Simulation summary

As measured, Mg0.5Zn0.5O (alloy) has a band gap of 4.5 eV (film, metastable solid solution). HSE06@PBE gives a ZnMgO2(11-20) slab [R3m] (6.5 Å film) a calculated band gap Eg of 3.80 eV. PBEsol gives an anosovite-type tritantalum pentanitride(001) slab (15.4 Å film) a surface energy per unit area of 1.91 J/m^2.